## O interstitial near the SiO<sub>2</sub>/4H-SiC(1-100) interface, 0.0 Å into the 4H-SiC from interface 2, bonded to 2 Si at charge +1, bonded to 2 Si at charge -2
HSE06 results
remark: one site in one model; the defect moves or rebonds away from this site; this method missed its lab check
thermodynamic transition level ε(0/-2) relative to the 4H-SiC valence band maximum: 2.68 eV
energy of the 4H-SiC CBM above the 0/-2 transition level: 0.46 eV
trap energy E<sub>T</sub> − E<sub>V</sub> for the 0/-2 transition, with respect to the a-SiO<sub>2</sub> valence band: 5.13 eV
(0/-2) charge transition level below the CBM of amorphous SiO<sub>2</sub>: 2.34 eV

## Rh(C2H4)2(acac) adsorbed on Rh(111) precovered with 10.2 Si per nm², 1.57 nm² cell, acac: acetylacetonate
rev-vdW-DF2 results
remark: the surface itself rearranges; a bond is so stretched that an adsorbate may be little more than its pieces; an adsorbed state may be short-lived
closest Rh(ads)–Si(surf) contact: 2.32 Å
closest C(ads)–Si(surf) contact: 2.01 Å
closest O(ads)–Si(surf) contact: 1.72 Å
maximum Rh-C bond length within the adsorbate: 2.29 Å
r<sub>max</sub>(C–C), adsorbate-internal bonds: 1.52 Å
maximum C-O bond length within the adsorbate: 1.46 Å